DFT results

formula; space group; system; theory; remark; result
SrSnS2; Pmc21; -; PET-OMAD-S (machine-learned potential); -; "shear modulus (VRH average) 20.92 GPa; E_VRH 54.11 GPa; energy relative to the Amm2 phase -11.73 meV per atom; Hill-averaged Poisson ratio 0.293; polycrystalline longitudinal elastic wave velocity vl 4.038 km/s; aggregate shear-wave velocity VS 2.183 km/s"
triclinic C4H10Se; No. 1; biaxially strained by +1.5% in the (010) plane, cell otherwise fixed; DD-r²SCANH; -; computed direct gap Eg,dir 6.723 eV
triclinic C6H16Al2Cl4N2; No. 2; -; TASK; -; electron effective mass m* 0.95 m₀
tetragonal CuCsO; No. 139; -; HSE06; -; "ρ 4.701 g cm⁻³; average nearest-neighbor distance ⟨dNN⟩ 2.232 Å; cell parameter a 9.836 Å; c-axis length 6.205 Å; ⟨dNN⟩ (Cu site, 2-fold coordination) 1.827 Å"
tetragonal Cd2NaCsP2; No. 99; -; MACE-MPA-0 (machine-learned potential); -; "stiffness matrix element C11 51.01 GPa; stiffness matrix element C12 8.57 GPa; stiffness matrix element C13 7.54 GPa; stiffness matrix element C33 18.11 GPa; stiffness matrix element C44 -7.87 GPa"
AgCu2I4; P-42m; +2% biaxial strain in the (110) plane; HSE06; -; computed band gap Eg 0.00 eV
tetragonal AlAgGeO4; No. 82; I-4 ordering, 33% unlike pairs; SCAN; doubtful: it includes the strain energy of another functional's geometry; ΔEf -1.93 eV per atom
Ta2Sn3SSe9; P3m1; -; LDA; -; density of states N(E) averaged over approximately EF ± 0.4 eV 0.296 states/eV per atom
Rh3Ni3Ru2Al8; P4/mmm; -0.5% biaxial strain in the (001) plane; r2SCAN; -; "cell parameter a 4.118 Å; c-axis length 11.92 Å; ρ 7.418 g cm⁻³; average nearest-neighbor distance ⟨dNN⟩ 2.535 Å; minimum distance from Ni to its nearest neighbors 2.528 Å; longest Ni bond length in the first coordination shell 2.538 Å"
orthorhombic SnAl2Mn3; No. 65; -; PBEsol; -; computed band gap Eg 0.00 eV
cubic ZrSrF6; No. 225; -; LDA; doubtful; hole effective mass mh* harmonically averaged over directions 5.774 m₀
triclinic C7H8P2O2; No. 2; -; DSH; -; computed direct gap Eg,dir 2.498 eV
V2W2Mo3; C2/m; -2.25% biaxial strain in the (001) plane; PBEsol; -; "total energy per atom referenced to zero strain 23.38 meV per atom; average in-plane normal stress (+ tensile, − compressive) -11.45 GPa"
tetragonal CuZr2Hf; No. 123; -; MS-PBEl; -; density of states N(E) averaged over approximately EF ± 0.2 eV 0.798 states/eV per atom
orthorhombic SnCa2Ba; No. 63; (001) biaxial strain, ε = +1.6%; r2SCAN; -; atomic volume 40.4 Å3/atom
monoclinic Al8GaInAs4P6; No. 6; (001) biaxial strain, ε = -1.5%; PBEsol; -; "hole effective mass mh* harmonically averaged over directions 0.299 m₀; total energy per atom referenced to zero strain 5.471 meV per atom; average in-plane normal stress (+ tensile, − compressive) -2.691 GPa"
trigonal Ag3Pt6Ru; No. 156; -; HSE06; -; ΔEf 0.03 eV per atom
LaMnSiN; P4/nmm; -1.2% uniaxial strain along [001]; LDA; -; "total energy per atom referenced to zero strain 1.707 meV per atom; σ_uniaxial (tensile > 0) -3.070 GPa"
monoclinic Pb2SnSTe2; No. 12; C2/m ordering; PET-OMat-S (machine-learned potential); -; bulk modulus B 42 GPa
monoclinic ordered Zr0.5Ti0.5Se2; No. 10; -; vdW-DF-cx; -; density of states N(E) averaged over approximately EF ± 0.2 eV 0.193 states/eV per atom
monoclinic HgZn5O6; No. 12; -; HSE06; -; computed direct gap Eg,dir 1.235 eV
B2AsBi; R3m; +2% uniaxial strain along [11-20], other dimensions held; r2SCAN; -; "average nearest-neighbor distance ⟨dNN⟩ 2.162 Å; minimum distance from Bi to its nearest neighbors 2.284 Å; longest Bi bond length in the first coordination shell 2.400 Å"
cubic Y2Si2O7; No. 227; [110] axis strained by +1%, remaining dimensions unchanged; PBEsol; -; "total energy per atom referenced to zero strain 1.215 meV per atom; σ_uniaxial (tensile > 0) 4.043 GPa"
CsTlSnF6; P312; -; r2SCAN; doubtful; electron effective mass m* 1.08 m₀
Pd5Ag2S; I4mm; -; r2SCAN; -; "stiffness matrix element C33 218.8 GPa; stiffness matrix element C44 28.23 GPa; Hill-averaged Poisson ratio 0.382"
monoclinic RhTeCl; No. 12; -; rev-vdW-DF2; doubtful; electron effective mass m* 0.44 m₀
orthorhombic PtPdV2Ge2; No. 26; -; PBEsol; not the ground state; total magnetic moment per atom 0.32 μB per atom
Rh2Mg3; P-3m1; -; HSE06; -; atomic volume 17.6 Å3/atom
Mn6GaGe; P4/mmm; -2% biaxial strain in the (100) plane; HSEsol; doubtful; atomic volume 15.2 Å3/atom
tetragonal Bi2Sb4O8BrCl; No. 139; constrained to the In2Sb4O8BrCl lattice; r2SCAN; -; electron effective mass m* 0.30 m₀
In3Al2Sb3As2; Cm; at 0.5 GPa; PBEsol; doubtful: the gap is so narrow that the bands may be crossed or inverted; computed band gap Eg 0.12 eV
tetragonal Al4GaN2P3; No. 119; -; PBEsol; -; ΔEf -0.66 eV per atom